First-principles data

ordered NbAs<sub>0.5</sub>P<sub>0.5</sub> (space group Imm2)
functional: PET-OMAD-S (machine-learned potential)
energy of formation: -0.92 eV per atom

SnPb<sub>2</sub>SeTe<sub>2</sub> (space group P-3m1)
functional: DFT (r2SCAN)
volume: 32.2 Å³ per atom

Bi<sub>2</sub>IrCoO<sub>6</sub> (space group P4mm)
functional: DFT (r2SCAN)
density of states within about 0.2 eV of the Fermi level: 0.539 states/eV per atom
spin polarisation near the Fermi level: -84.83 %
largest spin moment on one atom: 2.674 μB

SiSn (space group C2/c), -0.5% biaxial strain in the (001) plane
functional: GFN1-xTB (tight binding)
lowest optical phonon at the zone centre (negative if imaginary): 16.82 cm⁻¹